Cu$_2$GeS$_3$ in No. 44, Pb replacing Ge ($\mathrm{Pb_{Ge}}$), 1 in 5 by vdW-DF2 (remark: doubtful: it includes the strain energy of another functional's geometry) => substitution energy 0.21 eV
In2Ga2TeSe2S in Pm by HSE06+D3(BJ) => directional harmonic mean hole mass ⟨1/m$_h$*⟩⁻¹ 0.312 m_e
Y2RuAgC in P4/mmm by DFT (PBEsol) => DOS within ~0.4 eV of E$_F$ 0.459 states/eV per atom
Ti$_4$GaSn in No. 187, Ge replacing Ga ($\mathrm{Ge_{Ga}}$), 1 in 6 by DFT (r2SCAN) => lattice constant a 4.621 Å, c 5.544 Å, mean distance between the dopant and its 11 nearest neighbours 2.853 Å, relative change in volume per atom -0.200 %
Ta$_2$Cr$_2$O$_{11}$ in No. 166, H replacing O ($\mathrm{H_{O}}$) (site 3 of 3), 1 in 22 by r²SCAN+rVV10 (remark: doubtful) => substitution energy 3.01 eV
Ca3Ag2Zn in P4/mmm, (101) surface, 10.3 Å film by hybrid DFT (HSE06) (remark: doubtful: it includes the strain energy of another functional's geometry) => E$_{surf}$ 0.74 J/m^2
MgLa2Rh3Ge4 in P-4m2 by DFT (r2SCAN) => lattice constant a 4.314 Å, c 10.44 Å
Sc$_4$HfAl$_2$ in No. 166, (10$\bar{1}$1) surface, 8.2 Å film by hybrid DFT (HSE06) (remark: doubtful: it includes the strain energy of another functional's geometry) => E$_{surf}$ 1.53 J/m^2
gamma′-TaCo$_3$, Be replacing Co ($\mathrm{Be_{Co}}$), 1 in 24 by hybrid DFT (HSE06) => DOS within ~0.4 eV of E$_F$ 0.345 states/eV per atom
Mg3Pt4Zn in C2/m, In substituting for Mg (next to 8 Pt and 4 Zn), 1 in 12 by DFT (PBEsol) (remark: doubtful) => DOS within ~0.4 eV of E$_F$ 0.252 states/eV per atom
Co$_3$PdNi in No. 160, (11$\bar{2}$0) surface, 7.6 Å film by DFT (r2SCAN) => workfunction 4.41 eV
Ti$_2$MoAlC$_2$ in No. 186 by hybrid DFT (HSE06) => DOS within ~0.4 eV of E$_F$ 0.259 states/eV per atom
CsO$_3$Cl in No. 160, (11$\bar{2}$0) surface, 6.3 Å film by r²SCAN+rVV10 => E$_{vac}$ − E$_{VBM}$ 6.61 eV
TaNb$_2$ in No. 139, (001) surface, 19.7 Å film by MS-PBEl (remark: doubtful: it includes the strain energy of another functional's geometry) => E$_{surf}$ 2.41 J/m^2
YScTa$_2$O$_8$ in No. 3, neutral Ta-site vacancy ($\mathrm{V_{Ta}}$) (site 2 of 2), 24-atom cell, from the pure elements by PET-OMat-S (machine-learned potential) => ΔE$_f$ 17.18 eV
Cs2SnBrI3 in Immm, (100) surface, 8.6 Å film by AM05 (remark: doubtful: it includes the strain energy of another functional's geometry) => E$_{surf}$ 0.11 J/m^2
CaRh$_2$GaSi in No. 129 by r²SCAN+SOC => mean atomic volume 17.1 Å³ per atom
Ti$_3$Ir in No. 225, (110) surface, 6.6 Å film by DFT (PBEsol) => workfunction 4.30 eV
fcc La in No. 225 by MACE-MPA-0 (machine-learned potential) => longitudinal sound velocity v$_l$ (polycrystalline) 2.688 km s⁻¹, S-wave velocity of the polycrystalline material 1.628 km s⁻¹, elastic Debye temperature θ$_D$ 161.0 K; vs measured: Debye temperature 132 K (fcc); La (P63/mmc): transverse speed of sound 1.486 km/s (293 K); La (hexagonal, P63/mmc): longitudinal speed of sound 2770 m/s (293 K)
PdPt5Cu4 in P2/m by EAM (force field) => S-wave velocity of the polycrystalline material 1.808 km s⁻¹, elastic Debye temperature θ$_D$ 254.0 K
CsPbTlBr6 in P312, (11-20) surface, 3.8 Å film by HSEsol+SOC => theoretical energy band gap 2.86 eV
HfZrTi$_6$N$_8$ in No. 69 by DFT (r2SCAN) => ΔH$_f$ -1.95 eV per atom
CoAl$_5$ in No. 164, (10$\bar{1}$0) surface, 12.1 Å film by DFT (PBEsol) => average nearest-neighbor distance 2.573 Å, film thickness (nucleus to nucleus) 11.74 Å, minimum atomic pair distance r$_{min}$ 2.364 Å
La$_2$RuAlO$_6$ in No. 148, (11$\bar{2}$0) surface, 5.5 Å film by DFT (PBEsol) => maximum site-projected spin moment 1.659 μ_B